| Compound | Case | Functional | Remark | Result |
|---|---|---|---|---|
| single gas-phase pair of neutral B and Se atoms | lowest electronic state found, relative to the separate atoms | scalar-relativistic Hartree-Fock | not checked against measurements | potential energy of interaction with the atoms 1.4 Å apart 0.372 eV; potential energy of interaction with the atoms 1.5 Å apart -1.732 eV |
| single gas-phase pair of neutral P and Mn atoms | lowest electronic state found, relative to the separate atoms | scalar-relativistic MP2 | not checked against measurements | potential energy of interaction with the atoms 0.5 Å apart 773.4 eV; potential energy of interaction with the atoms 0.6 Å apart 452.1 eV; potential energy of interaction with the atoms 0.7 Å apart 276.5 eV; potential energy of interaction with the atoms 0.8 Å apart 165.1 eV; potential energy of interaction with the atoms 0.9 Å apart 96.88 eV; potential energy of interaction with the atoms 1 Å apart 57.30 eV |
| single gas-phase pair of neutral Mn and Os atoms | lowest electronic state found, relative to the separate atoms | scalar-relativistic Hartree-Fock | not checked against measurements | potential energy of interaction with the atoms 0.7 Å apart 704.7 eV; potential energy of interaction with the atoms 0.8 Å apart 396.2 eV; potential energy of interaction with the atoms 0.9 Å apart 231.0 eV |
| an isolated pair of neutral N and Zr atoms | lowest electronic state found, relative to the separate atoms | scalar-relativistic r²SCAN | not checked against measurements; r2SCAN's free Zr atom has a configuration that isn't the lowest in CCSD(T) | potential energy of interaction with the atoms 1.4 Å apart -2.701 eV; potential energy of interaction with the atoms 1.5 Å apart -4.696 eV |
| single gas-phase pair of neutral F and Tl atoms | lowest electronic state found, relative to the separate atoms | scalar-relativistic LDA | not checked against measurements | potential energy of interaction with the atoms 0.25 Å apart 7046.9 eV; potential energy of interaction with the atoms 0.3 Å apart 4534.7 eV; potential energy of interaction with the atoms 0.35 Å apart 3053.6 eV; potential energy of interaction with the atoms 0.4 Å apart 2139.0 eV; potential energy of interaction with the atoms 0.45 Å apart 1538.9 eV; potential energy of interaction with the atoms 0.5 Å apart 1125.3 eV |
| single gas-phase pair of neutral Se and Rh atoms | lowest electronic state found, relative to the separate atoms | scalar-relativistic MP2 | not checked against measurements | potential energy of interaction with the atoms 0.45 Å apart 3194.0 eV; potential energy of interaction with the atoms 0.5 Å apart 2269.4 eV; potential energy of interaction with the atoms 0.6 Å apart 1219.0 eV; potential energy of interaction with the atoms 0.7 Å apart 714.3 eV; potential energy of interaction with the atoms 0.8 Å apart 440.0 eV; potential energy of interaction with the atoms 0.9 Å apart 275.5 eV |
| an isolated pair of neutral F atoms | lowest electronic state found, relative to the separate atoms | scalar-relativistic MP2 | not checked against measurements; less sure, as one determinant describes the pair poorly | potential energy of interaction with the atoms 0.45 Å apart 295.8 eV |
| an isolated pair of neutral Ne and Na atoms | lowest electronic state found, relative to the separate atoms | scalar-relativistic LDA | not checked against measurements | potential energy of interaction with the atoms 0.8 Å apart 80.96 eV; potential energy of interaction with the atoms 0.9 Å apart 54.37 eV; potential energy of interaction with the atoms 1 Å apart 33.82 eV; potential energy of interaction with the atoms 1.1 Å apart 20.58 eV; potential energy of interaction with the atoms 1.2 Å apart 12.48 eV; potential energy of interaction with the atoms 1.3 Å apart 7.556 eV |
| single gas-phase pair of neutral Cr and Xe atoms | lowest electronic state found, relative to the separate atoms | scalar-relativistic CCSD(T) | not checked against measurements; less sure, as one determinant describes the pair poorly | potential energy of interaction with the atoms 0.4 Å apart 3896.1 eV; potential energy of interaction with the atoms 1.6 Å apart 18.00 eV; potential energy of interaction with the atoms 1.8 Å apart 8.668 eV |
| single gas-phase pair of neutral Ag and Ta atoms | lowest electronic state found, relative to the separate atoms | scalar-relativistic CCSD(T) | not checked against measurements | potential energy of interaction with the atoms 0.9 Å apart 397.6 eV; potential energy of interaction with the atoms 1 Å apart 242.5 eV |
| single gas-phase pair of neutral S and Zr atoms | lowest electronic state found, relative to the separate atoms | scalar-relativistic LDA | not checked against measurements | potential energy of interaction with the atoms 1.8 Å apart -4.532 eV; potential energy of interaction with the atoms 2 Å apart -6.749 eV |
| single gas-phase pair of neutral C and Se atoms | lowest electronic state found, relative to the separate atoms | scalar-relativistic MP2 | not checked against measurements | potential energy of interaction with the atoms 0.4 Å apart 843.6 eV; potential energy of interaction with the atoms 0.45 Å apart 602.6 eV; potential energy of interaction with the atoms 0.5 Å apart 440.2 eV; potential energy of interaction with the atoms 0.6 Å apart 250.5 eV; potential energy of interaction with the atoms 0.7 Å apart 152.1 eV; potential energy of interaction with the atoms 0.8 Å apart 93.74 eV |
| single gas-phase pair of neutral Ar and Sn atoms | lowest electronic state found, relative to the separate atoms | scalar-relativistic Hartree-Fock | not checked against measurements | potential energy of interaction with the atoms 0.25 Å apart 9408.8 eV; potential energy of interaction with the atoms 0.3 Å apart 6290.1 eV; potential energy of interaction with the atoms 0.35 Å apart 4262.7 eV; potential energy of interaction with the atoms 0.4 Å apart 2996.7 eV; potential energy of interaction with the atoms 0.45 Å apart 2178.3 eV; potential energy of interaction with the atoms 0.5 Å apart 1629.1 eV |
| an isolated pair of neutral Be and Ne atoms | lowest electronic state found, relative to the separate atoms | scalar-relativistic Hartree-Fock | not checked against measurements | potential energy of interaction with the atoms 0.6 Å apart 82.94 eV; potential energy of interaction with the atoms 0.7 Å apart 46.81 eV; potential energy of interaction with the atoms 0.8 Å apart 26.76 eV; potential energy of interaction with the atoms 0.9 Å apart 15.64 eV; potential energy of interaction with the atoms 1 Å apart 9.454 eV; potential energy of interaction with the atoms 1.1 Å apart 6.005 eV |
| single gas-phase pair of neutral Li and Hf atoms | lowest electronic state found, relative to the separate atoms | scalar-relativistic PBE0 | not checked against measurements; lacks spin-orbit coupling, which matters here | potential energy of interaction with the atoms 1.3 Å apart 9.009 eV; potential energy of interaction with the atoms 1.4 Å apart 6.175 eV; potential energy of interaction with the atoms 1.5 Å apart 4.345 eV; potential energy of interaction with the atoms 1.6 Å apart 3.125 eV; potential energy of interaction with the atoms 1.8 Å apart 1.664 eV; potential energy of interaction with the atoms 2 Å apart 0.591 eV |
| single gas-phase pair of neutral Rh and Tl atoms | lowest electronic state found, relative to the separate atoms | scalar-relativistic r²SCAN | not checked against measurements; lacks spin-orbit coupling, which matters here | potential energy of interaction with the atoms 1.8 Å apart 7.102 eV; potential energy of interaction with the atoms 2 Å apart 1.260 eV; potential energy of interaction with the atoms 2.2 Å apart -1.168 eV; potential energy of interaction with the atoms 2.4 Å apart -2.061 eV |
| single gas-phase pair of neutral La and Pt atoms | lowest electronic state found, relative to the separate atoms | scalar-relativistic Hartree-Fock | not checked against measurements; lacks spin-orbit coupling, which matters here | potential energy of interaction with the atoms 1.2 Å apart 132.0 eV; potential energy of interaction with the atoms 1.3 Å apart 82.54 eV; potential energy of interaction with the atoms 1.4 Å apart 51.35 eV; potential energy of interaction with the atoms 1.5 Å apart 31.47 eV; potential energy of interaction with the atoms 1.6 Å apart 18.75 eV; potential energy of interaction with the atoms 1.8 Å apart 5.540 eV |
| single gas-phase pair of neutral S and Pt atoms | lowest electronic state found, relative to the separate atoms | scalar-relativistic MP2 | not checked against measurements; lacks spin-orbit coupling, which matters here | potential energy of interaction with the atoms 1.6 Å apart 0.973 eV; potential energy of interaction with the atoms 1.8 Å apart -3.583 eV; potential energy of interaction with the atoms 2 Å apart -4.600 eV |
| an isolated pair of neutral Cl and I atoms | lowest electronic state found, relative to the separate atoms | scalar-relativistic ωB97M-V | not checked against measurements | potential energy of interaction with the atoms 0.6 Å apart 960.4 eV; potential energy of interaction with the atoms 0.7 Å apart 577.0 eV; potential energy of interaction with the atoms 0.8 Å apart 365.0 eV; potential energy of interaction with the atoms 0.9 Å apart 242.9 eV; potential energy of interaction with the atoms 1 Å apart 164.5 eV; potential energy of interaction with the atoms 1.1 Å apart 112.2 eV |
| single gas-phase pair of neutral Ga and Tc atoms | lowest electronic state found, relative to the separate atoms | scalar-relativistic LDA | not checked against measurements | potential energy of interaction with the atoms 2.2 Å apart -2.960 eV |
| single gas-phase pair of neutral O and Na atoms | lowest electronic state found, relative to the separate atoms | scalar-relativistic ωB97M-V | not checked against measurements | potential energy of interaction with the atoms 1.3 Å apart 4.141 eV; potential energy of interaction with the atoms 1.4 Å apart 1.374 eV; potential energy of interaction with the atoms 1.5 Å apart -0.376 eV; potential energy of interaction with the atoms 1.6 Å apart -1.443 eV |